| compound | symmetry | case | functional | formation energy ΔE$_{f}$ of the ionised Si impurity at E$_{F}$ = E$_{C}$ [eV] |
|---|---|---|---|---|
| gallium sesquitelluride (Ga$_{2}$Te$_{3}$) | #9 | silicon incorporated on the gallium sublattice ($\mathrm{Si_{Ga}}$) | derived from HSE06, and from the study of a defect (r2SCAN+rVV10, against HSE06's band edges) | 1.53 |